Simulation summary

crystal & symmetry & method & remark & result \\
\hline
NaNdTi2O6 & Cmcm, orthorhombic & r2SCAN meta-GGA & - & electronic permittivity 5.78; lowest optical vibration -122 cm⁻¹; highest vibration at Γ, with the longitudinal shift 829 cm⁻¹; largest principal refractive index 2.44; largest principal Born charge of Ti 7.92 e \\
Ba3Zr2Se3S4 & I4/mmm, tetragonal & r2SCAN+rVV10 & without LO-TO splitting & highest zone-center phonon frequency 340 cm-1 \\
BaAg2MgV2O8 & P-3, trigonal & r2SCAN meta-GGA & - & mean electron effective mass 8.74 m_e \\
ZrSnO3 & R3m & HSE06, on the structure from r2SCAN & - & electronic permittivity in HSE06 5.03 \\
CsTlI3 & Cmcm, orthorhombic & r2SCAN+rVV10 & - & calculated band gap 0.00 eV \\
RbBr2Cl & Pnma, orthorhombic & r2SCAN+rVV10 & - & density 3.68 g/cm³; energy above competing phases -12 meV/atom; cohesive energy 2.47 eV/atom \\
Y4MgRh6Ge6 & Im-3m & r2SCAN meta-GGA & - & net magnetic moment 0.00 μB/atom \\
Cd6Ti6O17(TeO3) & P1 & HSE06 hybrid DFT & - & calculated band gap 3.75 eV \\